Simulation summary

O10 Sc2 Se2 Te1(10-1) [#14], outermost layer half a plane of O, subsurface O, O, half a plane of O, 2 O, SeTe, O, Sc2O2, Se2O2, Sc2O2, O, SeTe, 2 O and 2 O by DFT (r2SCAN) => offset of occupied surface levels above the VB edge 0.15 eV, offset of the empty surface band minimum below the bulk CBM 0.11 eV, isotropic part of the surface stress tensor (positive for tension) 0.7 N/m
Ca5 In2 N4(001) [#64], outermost layer In, subsurface Ca by DFT (r2SCAN) => isotropic part of the surface stress tensor (positive for tension) 1.6 N/m